DFT results

## a-InGaZnO4 (cooling rate 270 K/ps), O atom (bonded to 3 In and 1 Zn at 2.06 to 2.30 Å) (the lower in coupling of 2 such), defect-free, melt-quenched sample 4
HSE06 on r²SCAN geometries results
remark: such values missed their lab check; a learned potential made the glass; the sign means little, as η is near 1
quadrupole coupling C_Q of ¹⁷O: 2.00 MHz